(101) surface of α-cristobalite SiO<sub>2</sub> with 4.9 Q³ silanols/nm², band of the Si-O stretch of OH bonded to Si (mixed with the bend of OH bonded to Si; motion of the slab's own bonds; 6 modes per cell) at the reacting site before the step O-H* + SiMe2(NMe2)2 → O-SiMe2(NMe2)* + HNMe2, computational cell 1.6 nm² in area
functional: PBEsol
mean length of the stretching bonds: 1.641 Å

monoclinic hafnium oxide, La substitutional on Hf paired with a S substitutional on O, charge +1, on the O site with 3 Hf at 2.04 to 2.14 Å, atom: Hf with 6 O at 2.03 to 2.26 Å and 1 S at 2.52 Å, 2.3 Å from the defect
functional: HSE06 ΔSCF on r2SCAN geometries
remark: such values missed their lab check, which had only other elements; the frozen core may make Hf's shifts 10 to 20% too large
core-level Hf 4f binding-energy shift (relative to the perfect crystal): 0.26 eV